Computed values

## H-covered Ge(001)-2×1, reaction CH3(g) + H* → CH4(g) (abstraction by a radical) at a surface Ge atom, 2.56 nm² cell
r2SCAN+rVV10 results
zero-point correction to the activation barrier (from the adsorbed state): 0.00 eV
zero-point correction to the transition-state energy (relative to the separated reactants): 0.04 eV
zero-point correction to the adsorption energy before reaction: 0.04 eV
zero-point correction to the reaction energy (from the separated reactants to the separated products): 0.20 eV

## hydroxylated α-Al2O3(0001), with 15.3 bridging OH per nm², reaction O-H* + InCp → O-In* + CpH (first ligand exchange), 1.37 nm² cell
r2SCAN+rVV10 results
zero-point correction to the activation barrier (from the adsorbed state): -0.15 eV
zero-point correction to the transition-state energy (relative to the separated reactants): -0.14 eV
zero-point correction to the adsorption energy before reaction: 0.01 eV
zero-point correction to the reaction energy (from the separated reactants to the separated products): -0.03 eV

## hydroxylated cubic bixbyite In2O3(111) with 3.4 bridging OH groups per nm², reaction O-In(acac)2* + H2O → O-In(OH)(acac)* + Hacac (co-reactant's ligand exchange; following O-H* + In(acac)3 → O-In(acac)2* + Hacac; the grafted In is bonded to one O and one OH of the surface), 1.78 nm² simulation cell
r2SCAN+rVV10 results
zero-point correction to the activation barrier (from the adsorbed state): -0.05 eV
zero-point correction to the transition-state energy (relative to the separated reactants): 0.08 eV
zero-point correction to the adsorption energy before reaction: 0.13 eV
zero-point correction to the reaction energy (from the separated reactants to the separated products): 0.08 eV

## low-cristobalite SiO2(101) with 4.9 single silanol groups per square nanometre, reaction O-AlMe(OiPr)* + OH → O-Al(OH)(OiPr)* + Me (ligand's substitution by a radical; following O-H* + AlMe2(OiPr) → O-AlMe(OiPr)* + CH4; the grafted Al is bonded to one O and one OH of the surface), 1.63 nm² simulation cell
r2SCAN+rVV10 results
remark: an electron probably moves on adsorption; the saddle may be that of another motion; the surface has already gained unpaired spins
zero-point correction to the activation barrier (from the adsorbed state): 0.00 eV

## hydroxylated wurtzite ZnO(10-10), with 3.0 terminal OH, 3.0 bridging OH and 3.0 H2O per nm², reaction O-H* + Ti(OiPr)4 → O-Ti(OiPr)3* + iPrOH (first ligand exchange), 1.34 nm² cell
r2SCAN+rVV10 results
remark: crowded by its periodic images
zero-point correction to the activation barrier (from the adsorbed state): -0.08 eV
zero-point correction to the transition-state energy (relative to the separated reactants): -0.06 eV

## GaN(10-10) with every surface Ga capped by one NH2 and every surface N by one H, reaction N-H* + WF6 → N-WF5* + HF (first ligand exchange), computational cell spanning 0.99 nm^2
r2SCAN+rVV10 results
remark: other bonds change too
zero-point correction to the activation barrier (from the adsorbed state): -0.14 eV
zero-point correction to the transition-state energy (relative to the separated reactants): -0.07 eV
zero-point correction to the reaction energy (from the separated reactants to the separated products): -0.07 eV

## β-Si3N4(0001) with 6.0 Si-H and 6.0 NH per nm², etch step (*N)2(*NH)SiH + H2O(g) → (*N)2(*NH)Si(OH) + H2(g) (H2O replacing H), lateral cell size: 1.50 nm²
r2SCAN+rVV10 results
zero-point correction to the activation barrier (from the adsorbed state): -0.13 eV
zero-point correction to the transition-state energy (relative to the separated reactants): -0.04 eV
zero-point correction to the adsorption energy before reaction: 0.08 eV
zero-point correction to the reaction energy (from the separated reactants to the separated products): -0.15 eV

## AlN(10-10) with every surface Al capped by one OH and every surface N by one H, reaction O-H* + AlMe3 → O-AlMe2* + CH4 (first ligand exchange), computational cell spanning 0.93 nm^2
r2SCAN+rVV10 results
zero-point correction to the activation barrier (from the adsorbed state): -0.07 eV
zero-point correction to the transition-state energy (relative to the separated reactants): 0.01 eV
zero-point correction to the adsorption energy before reaction: 0.08 eV
zero-point correction to the reaction energy (from the separated reactants to the separated products): 0.05 eV

## Si(111)-2×2 adatom surface, otherwise clean, reaction F* + H* → HF(g) (recombinative desorption) at an adatom and the nearest rest atom (Ge-F and Ge-H), 1.54 nm² simulation cell
r2SCAN+rVV10 results
zero-point correction to the activation barrier: -0.10 eV
zero-point correction to the reaction energy (to the separated products): -0.02 eV

## amorphous HfO2 with 6.7 OH/nm², reaction O-H* + ZnEt2 → O-ZnEt* + C2H6 (first ligand exchange), 1.19 nm² simulation cell
r2SCAN+rVV10 results
remark: one patch of a glass that a learned potential made
zero-point correction to the activation barrier (from the adsorbed state): -0.10 eV
zero-point correction to the transition-state energy (relative to the separated reactants): -0.08 eV
zero-point correction to the adsorption energy before reaction: 0.03 eV
zero-point correction to the reaction energy (from the separated reactants to the separated products): 0.03 eV

## clean a-InGaZnO4 slab, reaction AlMe2(OiPr) → AlMe(OiPr)* + Me* (dissociative adsorption), computational cell spanning 1.16 nm^2
r2SCAN+rVV10 results
remark: one patch of a glass that a learned potential made
zero-point correction to the activation barrier (from the adsorbed state): 0.01 eV
zero-point correction to the transition-state energy (relative to the separated reactants): 0.04 eV
zero-point correction to the adsorption energy before reaction: 0.03 eV
zero-point correction to the reaction energy (from the separated reactants to the product): 0.06 eV

## clean silicon (001) surface with the 2×1 reconstruction, reaction SiH3Cl(g) → SiH2Cl* + H* (dissociative adsorption) at facing atoms of two dimer rows (bare Si and bare Si), computational cell spanning 2.36 nm^2
r2SCAN+rVV10 results
zero-point correction to the activation barrier (from the adsorbed state): 0.00 eV
zero-point correction to the adsorption energy before reaction: 0.00 eV

## LiF(100), ligand transfer F* + BCl3 → Cl* + BFCl2, which hands Cl to a top Li atom (originally bonded to 5 F), 1.18 nm² cell
r2SCAN+rVV10 results
remark: the saddle may be that of another motion
zero-point correction to the activation barrier (from the adsorbed state): 0.01 eV
zero-point correction to the transition-state energy (relative to the separated reactants): 0.04 eV

## clean germanium (001) surface with a 2×1 reconstruction, reaction Si3H8(g) → SiH(SiH3)2* + H* (dissociative adsorption; SiH(SiH3)2 goes to the Sn atom and H to the Ge atom) at neighbouring atoms of two dimers in one row (bare Ge and bare Sn), 2.56 nm² simulation cell
r2SCAN+rVV10 results
zero-point correction to the activation barrier (from the adsorbed state): -0.08 eV
zero-point correction to the transition-state energy (relative to the separated reactants): -0.06 eV
zero-point correction to the adsorption energy before reaction: 0.02 eV

## clean germanium (001) surface with a 2×1 reconstruction, reaction S (adatom) + Ge (top layer) → S (top layer) + Ge (adatom) (an adatom's exchange into the top layer), 2.56 nm² simulation cell
r2SCAN+rVV10 results
zero-point correction to the activation barrier: -0.03 eV
zero-point correction to the reaction energy: -0.02 eV

## bare monoclinic ZrO2(-111), etch step *OH + *OH → *O + H2O(g) (H2O forming from OH and a neighbouring OH; once the site has reacted with 2 HCl), 1.33 nm² cell
r2SCAN+rVV10 results
remark: the initial surface may have a lower form
zero-point correction to the activation barrier: -0.12 eV
zero-point correction to the reaction energy (to the separated products): -0.10 eV

## β-ZrF4(100) with one extra ZrF4 unit, ligand transfer F* + SiCl3(CH3) → Cl* + SiFCl2(CH3), which hands Cl to the added Zr atom (originally bonded to 6 F), in-plane supercell area: 1.54 nm2
r2SCAN+rVV10 results
zero-point correction to the activation barrier (from the adsorbed state): 0.00 eV
zero-point correction to the transition-state energy (relative to the separated reactants): 0.03 eV
zero-point correction to the adsorption energy before reaction: 0.03 eV
zero-point correction to the reaction energy (from the separated reactants to the separated products): 0.01 eV